Calculations on orthorhombic LaLuO3 (space group Imma) with MACE-MPA-0 (machine-learned potential) yield a softest optical mode frequency at q = 0 (negative if unstable) of -40.54 cm^-1.
Calculations on orthorhombic Ga2BiSbO8 (space group Immm) with MACE-MPA-0 (machine-learned potential) yield a bulk modulus of 168 GPa.
With HSE06+D3, we obtain for monoclinic LiCdI3 (space group C2/m) an a of 14.66 Å, a unit cell dimension b of 4.330 Å, a c-axis lattice parameter of 11.99 Å, a crystallographic density Dx of 4.374 g/cm3, an average nearest-neighbor distance of 2.807 Å and a lattice angle β of the conventional cell of 93.95 deg.
Calculations on trigonal NbSn2S2Se4 (space group P3m1) (-2.4% biaxial strain in the (0001) plane) with r²SCAN+D3(BJ) yield a near-Fermi-level density of states (DOS, window half-width ≈ 0.2 eV) of 0.496 states/eV per atom, an E(ε) − E(0) of 15.24 meV/atom and an average in-plane normal stress (+ tensile, − compressive) of -4.455 GPa.
Calculations on Hf3SSeTe4 (space group P3m1) (at 8 GPa) with rev-vdW-DF2 yield a near-Fermi-level density of states (DOS, window half-width ≈ 0.2 eV) of 0.312 states/eV per atom.
Calculations on tetragonal SrNbPS2 (space group P4/mmm) with LAK yield a V/N of 24 Å3/atom.
With DFT-PBEsol, we obtain for tetragonal AuCu2Ag (space group I-4m2) a heat of formation of 0.0 eV atom⁻¹.
Calculations on NiAs-type BeTe (space group P63/mmc) with MACE-MPA-0 (machine-learned potential) yield a heat of formation of 0.1 eV atom⁻¹.